First-principles data

SrAg2Te2 in #164, (10-11) surface, 10.6-Å-thick slab / HISS / calculated bandgap energy: 2.31 eV
Fe7GaAl4 in P-3m1, (10-10) surface, 3.5 Å film / PBEsol+SOC / calculated bandgap energy: 0.00 eV
eta-Mn3N2 in #139, (101) surface, 10.9-Å-thick slab / GGA-PBEsol (remark: not the ground state; doubtful) / calculated bandgap energy: 0.00 eV
Ba2GaSe in #63, (100) surface, 9.4-Å-thick slab / vdW-DF-C09 / calculated bandgap energy: 0.00 eV
CuNbO3 in R-3 / GW (G0W0 from HSE06) / calculated bandgap energy: 2.18 eV [experiment: CuNbO3 (monoclinic, C2/m): band gap = 2.0 eV]
Zn5S2SeTe2 in #8, (010) surface, 8.1-Å-thick slab / r²SCAN / calculated bandgap energy: 2.57 eV
Zn2Cd2SSeTe2 in #38 / r²SCAN / calculated bandgap energy: 1.00 eV
HfPt4S4Se6 in Cm / HISS+SOC / calculated bandgap energy: 1.17 eV